Simulation summary

[r2SCAN+rVV10//rev-vdW-DF2] SiH3N(CH3)2 adsorbate on the Ni/Si-terminated NiSi(111) surface carrying 1.9 C2H5C5H4 per nm², 1.54 nm² cell (remark: the same calculation in rev-vdW-DF2 missed its lab check on clean surfaces; an adsorbed state may be short-lived; it may split as it lands; the clean surface's cell may differ in width): ΔE_ads relative to the clean surface (positive = weaker adsorption) = 0.50 eV
[r2SCAN+rVV10//rev-vdW-DF2] SiHI2 adsorbate on the Si termination of Mo3Si(110) with an existing CO adlayer (3.0 CO nm⁻²), 1.35 nm² cell (remark: the same calculation in rev-vdW-DF2 missed its lab check on clean surfaces; an adsorbed state may be short-lived): ΔE_ads relative to the clean surface (positive = weaker adsorption) = -0.04 eV
[rev-vdW-DF2] BH2 adsorbed on Ir(211) precovered with 1.6 acac per nm², 1.82 nm² cell, acac: acetylacetonate (remark: this method missed its lab check on clean surfaces; the layer rearranges into a lower form than its reference; an adsorbed state may be short-lived; the search may have missed a lower arrangement of the layer; the clean surface's cell may differ in width): ΔE_ads relative to the clean surface (positive = weaker adsorption) = 0.09 eV
[optB88-vdW//rev-vdW-DF2] HCOOH adsorbed on the Rh(111) surface precovered with 3.0 × 10^14 CH2CHCH2/cm², 1.01 nm² cell (remark: the same calculation in rev-vdW-DF2 missed its lab check on clean surfaces; an adsorbed state may be short-lived): ΔE_ads relative to the clean surface (positive = weaker adsorption) = 0.10 eV
[rev-vdW-DF2] SiH3SiH2 adsorbed on an IrSi(011) slab (axes b < a < c), Si-terminated and precovered with 7.6 Si per nm², 1.57 nm² cell (remark: this method missed its lab check on clean surfaces; an adsorbate has partly split): ΔE_ads relative to the clean surface (positive = weaker adsorption) = 1.17 eV
[optB88-vdW//rev-vdW-DF2] RhCl(CO)2 adsorbed on Si-terminated MnP-type RhSi(011) (axes b < a < c) precovered with 7.6 CH3 per nm², 1.58 nm² cell (remark: the same calculation in rev-vdW-DF2 missed its lab check on clean surfaces; the surface itself rearranges; the layer rearranges into a higher form than its reference, and a lower one may exist; it may split as it lands; the search may have missed a lower arrangement of the layer): ΔE_ads relative to the clean surface (positive = weaker adsorption) = 1.60 eV
[r2SCAN+rVV10//rev-vdW-DF2] SiH3Cl adsorbed on Si-terminated C54-TiSi2(111) precovered with 15.4 F per nm², 1.36 nm² cell (remark: the same calculation in rev-vdW-DF2 missed its lab check on clean surfaces; the surface itself rearranges; the layer rearranges into a lower form than its reference; a pose with a barely broken bond is lower; an adsorbed state may be short-lived; the layer has a lower arrangement that the search missed; may include a further rebuilding of the surface): ΔE_ads relative to the clean surface (positive = weaker adsorption) = 0.01 eV
[r2SCAN+rVV10//rev-vdW-DF2] CH3OH on Mo(110) in the presence of preadsorbed EtCp (2.3 ligands/nm²), 1.75 nm² cell (remark: the same calculation in rev-vdW-DF2 missed its lab check on clean surfaces; the clean surface's cell may differ in width; it binds differently on the clean surface): ΔE_ads relative to the clean surface (positive = weaker adsorption) = 0.43 eV
[r2SCAN+rVV10//rev-vdW-DF2] MoH2Cp2 adsorbed on Si-terminated tetragonal MoSi2(112) precovered with 4.8 CH3 per nm², 1.65 nm² cell (remark: the same calculation in rev-vdW-DF2 missed its lab check on clean surfaces; an adsorbed state may be short-lived; it binds differently on the clean surface): ΔE_ads relative to the clean surface (positive = weaker adsorption) = 0.95 eV
[RPBE//rev-vdW-DF2] Al(CH3)2 adsorbate on the Al/Ni-terminated NiAl(110) surface carrying 3.0 C2H5C5H4 per nm², 1.64 nm² cell (remark: the same calculation in rev-vdW-DF2 missed its lab check on clean surfaces; the clean surface's cell may differ in width): ΔE_ads relative to the clean surface (positive = weaker adsorption) = 0.74 eV
[rev-vdW-DF2] Ni(CH2CHCH2)Cp adsorbed on Ni-terminated δ-Ni2Si(100) (axes b < a < c) precovered with 7.6 H per nm², 1.05 nm² cell (remark: this method missed its lab check on clean surfaces; it binds differently on the clean surface): ΔE_ads relative to the clean surface (positive = weaker adsorption) = 1.35 eV
[optB88-vdW//rev-vdW-DF2] Ru(PhEt)(chd) adsorbed on Ru(10-15) precovered with 1.2 PhEt per nm², 1.69 nm² cell, PhEt: ethylbenzene, chd: 1,3-cyclohexadiene (remark: the same calculation in rev-vdW-DF2 missed its lab check on clean surfaces; an adsorbate's ring lies on the surface, and has nearly left its metal; a bond is so stretched that an adsorbate may be little more than its pieces; an adsorbed state may be short-lived): ΔE_ads relative to the clean surface (positive = weaker adsorption) = 0.17 eV
[RPBE//rev-vdW-DF2] atomic O adsorbed on Si-terminated NbSi2(10-12) precovered with 13.7 Si per nm², 1.53 nm² cell (remark: the same calculation in rev-vdW-DF2 missed its lab check on clean surfaces; the surface itself rearranges; the layer has a lower arrangement that the search missed): ΔE_ads relative to the clean surface (positive = weaker adsorption) = 0.04 eV
[RPBE//rev-vdW-DF2] Ru(Me-amd)2(CO)2 adsorbed on Al-terminated RuAl(100) precovered with 14.9 Al per nm², 1.61 nm² cell, Me-amd: N,N'-dimethylacetamidinate (remark: the same calculation in rev-vdW-DF2 missed its lab check on clean surfaces; the surface itself rearranges; the layer is metastable; it binds differently on the clean surface): ΔE_ads relative to the clean surface (positive = weaker adsorption) = 0.20 eV
[optB88-vdW//rev-vdW-DF2] atomic H adsorbed on Al/Sc-terminated Al3Sc(111) precovered with 2.5 Me-amd per nm², 2.03 nm² cell, Me-amd: N,N'-dimethylacetamidinate (remark: the same calculation in rev-vdW-DF2 missed its lab check on clean surfaces; the clean surface's cell may differ in width): ΔE_ads relative to the clean surface (positive = weaker adsorption) = 0.06 eV
[r2SCAN+rVV10//rev-vdW-DF2] Si3H8 adsorbed on Co/Si-terminated CoSi(100) precovered with 3.2 Me-amd per nm², 1.56 nm² cell, Me-amd: N,N'-dimethylacetamidinate (remark: the same calculation in rev-vdW-DF2 missed its lab check on clean surfaces; it may split as it lands; an adsorbate has partly split; an adsorbed state may be short-lived; the layer has a lower arrangement that the search missed; the slab's lower magnetic state isn't used; the clean surface's cell may differ in width): ΔE_ads relative to the clean surface (positive = weaker adsorption) = 2.95 eV
[r2SCAN+rVV10//rev-vdW-DF2] SiH3N(CH3)2 adsorption on the Ru/Si-terminated CsCl-type RuSi(110) surface bearing 12.3 O per nm², 0.97 nm² cell (remark: the same calculation in rev-vdW-DF2 missed its lab check on clean surfaces; the surface itself rearranges; the layer rearranges into a lower form than its reference; an adsorbed state may be short-lived; it may split as it lands; the search may have missed a lower arrangement of the layer; may include a further rebuilding of the surface; it binds differently on the clean surface): ΔE_ads relative to the clean surface (positive = weaker adsorption) = 1.85 eV
[optB88-vdW//rev-vdW-DF2] Al(CH3)3* on F-precovered Al-terminated γ-TiAl(110) (17.5 F per nm²), 1.37 nm² cell (remark: the same calculation in rev-vdW-DF2 missed its lab check on clean surfaces; the surface itself rearranges; an adsorbed state may be short-lived; the layer has a lower arrangement that the search missed; the search may have missed a lower arrangement of the layer; may include a further rebuilding of the surface; it binds differently on the clean surface): ΔE_ads relative to the clean surface (positive = weaker adsorption) = -0.11 eV
[optB88-vdW//rev-vdW-DF2] Al(CH3CH(CH2)CH3)3 adsorbed on Al-terminated θ-CuAl2(001) precovered with 5.5 I per nm², 1.83 nm² cell (remark: the same calculation in rev-vdW-DF2 missed its lab check on clean surfaces; it may split as it lands; an adsorbed state may be short-lived; the search may have missed a lower arrangement of the layer; it binds differently on the clean surface): ΔE_ads relative to the clean surface (positive = weaker adsorption) = 0.33 eV
[rev-vdW-DF2] SiH3Cl adsorbate on the Si termination of TaSi2(10-12) with an existing N(CH3)2 adlayer (3.9 N(CH3)2 nm⁻²), 1.53 nm² cell (remark: this method missed its lab check on clean surfaces; a pose with a barely broken bond is lower; an adsorbed state may be short-lived; it may split as it lands; it binds differently on the clean surface): ΔE_ads relative to the clean surface (positive = weaker adsorption) = 0.64 eV
[optB88-vdW//rev-vdW-DF2] Co(acac)2 adsorbed on Si-terminated CoSi2(111) precovered with 4.0 CH3 per nm², 1.49 nm² cell, acac: acetylacetonate (remark: the same calculation in rev-vdW-DF2 missed its lab check on clean surfaces; the surface itself rearranges; it binds differently on the clean surface): ΔE_ads relative to the clean surface (positive = weaker adsorption) = 0.47 eV
[rev-vdW-DF2] SiCl4 adsorbed on Si-terminated PtSi(011) (axes b < a < c) precovered with 10.1 Pt per nm², 1.58 nm² cell (remark: this method missed its lab check on clean surfaces; it binds differently on the clean surface): ΔE_ads relative to the clean surface (positive = weaker adsorption) = -0.22 eV
[optB88-vdW//rev-vdW-DF2] TiCl4 on Al-terminated Al3Ti(110) with 17.1 H atoms per nm² preadsorbed, 1.4 nm² cell (remark: the same calculation in rev-vdW-DF2 missed its lab check on clean surfaces; an adsorbed state may be short-lived; the search may have missed a lower arrangement of the layer; it binds differently on the clean surface): ΔE_ads relative to the clean surface (positive = weaker adsorption) = 0.93 eV
[optB88-vdW//rev-vdW-DF2] AlI3 on Al/Co-terminated CoAl(110) with 3.3 preadsorbed CH2CHCH2 per nm², 0.91 nm² cell (remark: the same calculation in rev-vdW-DF2 missed its lab check on clean surfaces; an adsorbate has partly split; it may split as it lands; a ligand has nearly left the adsorbed molecule): ΔE_ads relative to the clean surface (positive = weaker adsorption) = 1.44 eV